Computed values

Q: What does r2SCAN+rVV10 give for a cubic RuAl (110)/B3 BeTe (110) stack?
A: The shortest distance across is 2.16 Å and the interface dipole is 0.543 eV.

Task: estimate the r2SCAN+rVV10 result for a tetragonal NbRu (101)/tetragonal CsN3 (112) stack.
Answer: shortest distance across 1.94 Å and interface dipole 2.90 eV

Q: What does r2SCAN+rVV10 give for an orthorhombic FeAl3Si2 (001)/tetragonal TlInSe2 (211) stack?
A: The shortest distance across is 2.36 Å and the interface dipole is 0.603 eV.

Task: estimate the r2SCAN+rVV10 result for a cubic LaPd3 (110)/cubic CuI (110) stack.
Answer: shortest distance across 2.46 Å and interface dipole -1.94 eV

Task: estimate the r2SCAN+rVV10 result for a hexagonal MnSb (10-11)/Fe2P-type Pd2Si (10-10) stack.
Answer: shortest distance across 2.46 Å and contact potential -1.02 eV

Q: What does r2SCAN+rVV10 give for a tetragonal Pd4Se (001)/monoclinic Y2Si2O7 (110) stack?
A: The shortest distance across is 2.13 Å and the interface dipole is 0.458 eV.

Task: estimate the r2SCAN+rVV10 result for R-3m Bi(01-12) on P21/c HfO2(11-1).
Answer: shortest distance across 2.50 Å and interface dipole 0.0108 eV

Q: What does r2SCAN+rVV10 give for a hexagonal CrSi2 (10-10)/cubic HfO2 (110) stack?
A: The shortest distance across is 1.75 Å.

Q: What does r2SCAN+rVV10 give for a fcc Ni (110)/B3 AlSb (110) stack?
A: The shortest distance across is 2.41 Å and the interface dipole is -0.175 eV.

Task: estimate the r2SCAN+rVV10 result for P21/m MoTe2(001) on R-3 ZnSnF6(01-12).
Answer: shortest distance across 2.90 Å and interface dipole -1.17 eV

Task: estimate the r2SCAN+rVV10 result for an α-GaF3 (01-12)/trigonal AlPO4 (10-10) stack, lattice match 2.
Answer: shortest distance across 1.73 Å

Task: estimate the r2SCAN+rVV10 result for a rutile-type IrO2 (100)/orthorhombic perovskite YScO3 (100) stack.
Answer: shortest distance across 1.95 Å and interface dipole 2.01 eV

Task: estimate the r2SCAN+rVV10 result for Pnma PtSi(100) on P63mc AlN(0001)A, fit 2.
Answer: shortest distance across 1.79 Å and interface dipole 2.52 eV

Task: estimate the r2SCAN+rVV10 result for a face-centered cubic Au (111)/chalcopyrite-type CuPN2 (110) stack.
Answer: shortest distance across 2.28 Å and interface dipole -0.0268 eV

Q: What does r2SCAN+rVV10 give for a CsCl-type HoRh (110)/cubic CdTe (110) stack?
A: The shortest distance across is 2.60 Å and the interface dipole is -0.376 eV.

Q: What does r2SCAN+rVV10 give for P-6m2 WC(10-10) on P21/c HfO2(11-1)?
A: The shortest distance across is 1.40 Å and the interface dipole is 0.164 eV.